Task: estimate the GGA-PBE result for hexagonal ordered Hf₀.₅Zr₀.₅N (P6̄m2).
Answer: volume per atom 12 Å³ per atom

Task: estimate the LDA result for YPt5 (P6/mmm).
Answer: electronic DOS in a window of about ±0.2 eV centered on the Fermi energy 0.717 states/eV per atom

Task: estimate the GGA-PBE result for trigonal Ti₂Si₃C₅ (P3m1) (under uniaxial strain of +1% in the [0001] direction, other dimensions fixed) (remark: doubtful).
Answer: electron effective mass 0.96 m_e

Task: estimate the GGA-PBEsol result for CaSrHf2O6 (Amm2) (remark: without LO-TO splitting).
Answer: top zone-centre optical mode 814 1/cm